DFT results

r2SCAN shifted to the HSE06 gap + SOC predicts that monoclinic potassium neptunium oxide KNpO4 (No. 14) has a RI at 589 nm (vibration direction 16° from a) of 1.97, a refractive index at 589 nm for light polarized along b of 2.06 and a refractive index (589 nm, 27° from c) of 2.13.

DFT (r2SCAN) predicts that monoclinic Ag2 B2 S3 Se1 (No. 5) has a conduction-band effective mass of 0.39 mₑ.

DFT (r2SCAN) predicts that tetragonal V-Mo-Cr compound V7Mo3Cr2 (No. 139) has a net magnetization of 0.01 μB/atom.

r2SCAN + SOC gives monoclinic potassium calcium beryllium bromide KCaBeBr5 (No. 15) a r2SCAN Eg w/ SOC of 5.24 eV.

r2SCAN shifted to the HSE06 gap predicts that AgRhMo2O8 (P-3m1) has a n⊥c (λ = 589 nm) of 2.36 and a c-axis refractive index at 589 nm of 2.22.

hybrid DFT (HSE06) gives C7H7NO4S (P21/c) a theoretical minimum direct energy gap of 3.87 eV and a theoretical Eg^SOC of 3.87 eV.

DFT (r2SCAN) gives Ta2Nb2Ru (I4/mmm) (remark: metallic, and in good metals electrons carry most of the heat) an electronic thermal conductivity at 300 K from the Wiedemann–Franz law (PBEsol) of 68 W m-1 K-1, a B/G ratio of 2.64, a P-wave velocity VP of 5.10 km/s, a transverse sound velocity of 2.56 km/s, an average speed of sound of 2.87 km/s, a Debye temperature TD of 332 K and a minimum lattice thermal conductivity κ_min of 0.86 W m-1 K-1.

DFT (r2SCAN) predicts that tetragonal Cu-Ag compound Cu3Ag4 (No. 107) has an average partial charge on copper by Bader partitioning of 0.07 e and an average partial charge on silver by Bader partitioning of -0.05 e.

r2SCAN+rVV10 predicts that monoclinic cesium yttrium iron sulfide CsYFeS3 (No. 11) has a net magnetization of 0.00 μB/atom.

r2SCAN+rVV10 predicts that triclinic NaAu(CN3S2)2·3H2O (No. 2) has an elastic tensor component C45 of 0.3 GPa, an elastic tensor component C46 of 0.2 GPa and an elastic tensor component C56 of 2.2 GPa.

DFT (r2SCAN) predicts that cubic Sc-Co-Ga compound Sc2CoGa (No. 225) has a color coordinate L* of 76, a CIE a* of 0.00, a b* of 1 and a colour coordinate C* (CIELAB) of 1.

DFT (r2SCAN) predicts that tetragonal yttrium magnesium rhodium boride Y2MgRh5B2 (No. 127) has an ε2 at 0.5 eV excluding the intraband (Drude) term of 82, an ε2 at 0.75 eV excluding the intraband (Drude) term of 28, an ε2 at 1 eV excluding the intraband (Drude) term of 20, an ε2 at 1.25 eV excluding the intraband (Drude) term of 19, an ε2 at 1.5 eV excluding the intraband (Drude) term of 18 and an ε2 at 2 eV excluding the intraband (Drude) term of 19.

r2SCAN+rVV10 predicts that rhombohedral lithium lead gallium chloride LiPb2GaCl6 (No. 146) has an energy separation between the two highest valence bands of 0.82 eV.

DFT (r2SCAN) gives tetragonal Pd-Cu-Sn compound Pd12Cu3Sn (No. 123) a color coordinate L* of 84, a CIE a* of 1, a b* of 3 and a colour coordinate C* (CIELAB) of 3.

DFT (r2SCAN) gives tetragonal lanthanum rhodium iridium phosphide La2RhIr3P4 (No. 115) a 5d orbital population per La atom (occupied states) of 2.3, a barycentre of the filled part of the La 5d band referenced to the Fermi energy of -3.26 eV, a 4f orbital population per La atom (occupied states) of 0.2, a barycentre of the filled part of the La 4f band referenced to the Fermi energy of -2.23 eV, a 4d orbital population per Rh atom (occupied states) of 8.3 and a barycentre of the filled part of the Rh 4d band referenced to the Fermi energy of -3.14 eV.

r2SCAN+rVV10 predicts that monoclinic palladium vanadium telluride PdVTe4 (No. 8) (remark: metallic, and in good metals electrons carry most of the heat) has a B/G ratio of 2.26, a P-wave velocity VP of 2.83 km/s, a transverse sound velocity of 1.49 km/s, an average speed of sound of 1.67 km/s, a Debye temperature TD of 168 K and a minimum lattice thermal conductivity κ_min of 0.37 W m-1 K-1.

DFT (r2SCAN) predicts that orthorhombic Y-Pd-Ag compound Y6PdAg5 (No. 65) has an yttrium 4d density of states at the Fermi energy per eV per yttrium atom of 0.76, a palladium 4d density of states at the Fermi energy per eV per palladium atom of 0.16 and a silver 4d density of states at the Fermi energy per eV per silver atom of 0.059.

DFT (r2SCAN) gives tetragonal scandium manganese gallium carbide Sc2MnGaC (No. 123) a net magnetization of 0.00 μB/atom.

DFT (r2SCAN) gives tetragonal V-Ni compound V4Ni5 (No. 139) a NN Ni–Ni separation of 2.48 Å and a V–Ni nearest-neighbor distance of 2.48 Å.

r2SCAN shifted to the HSE06 gap predicts that Ca2AlRuO6 (C2/m) has a refractive index (589 nm, 12° from c) of 2.59, a RI at 589 nm (vibration direction 23° from a) of 2.62 and a refractive index at 589 nm for light polarized along b of 2.64.

DFT (r2SCAN) predicts that trigonal Sc-Pt-Zn compound Sc3Pt2Zn (No. 164) has an ε2 at 0.5 eV excluding the intraband (Drude) term of 114, an ε2 at 0.75 eV excluding the intraband (Drude) term of 50, an ε2 at 1 eV excluding the intraband (Drude) term of 23, an ε2 at 1.25 eV excluding the intraband (Drude) term of 13, an ε2 at 1.5 eV excluding the intraband (Drude) term of 9.1 and an ε2 at 2 eV excluding the intraband (Drude) term of 6.1.

r2SCAN+rVV10 predicts that monoclinic La6 Sb2 Se3 Si1 (No. 12) has a La–Si nearest-neighbor distance of 3.04 Å, a La–Se nearest-neighbor distance of 3.08 Å and a La–Sb nearest-neighbor distance of 3.17 Å.

hybrid DFT (HSE06) gives orthorhombic Co1 O4 P1 (No. 20) a theoretical minimum direct energy gap of 2.97 eV.

r2SCAN shifted to the HSE06 gap predicts that rhombohedral Cr2 H6 In3 O14 Rb1 (No. 166) has an absorption threshold for vertical transitions at α = 1 μm⁻¹ of 4.12 eV, a theoretical blueshift of the absorption onset from the bandgap of 0.03 eV, an absorption threshold for vertical transitions at α = 10 μm⁻¹ of 4.38 eV, a direct optical absorption coefficient α at λ = 589 nm of 0.00 per μm and a theoretical maximum power conversion efficiency of a 0.5 μm thick solar cell from direct absorption of 0.0 %.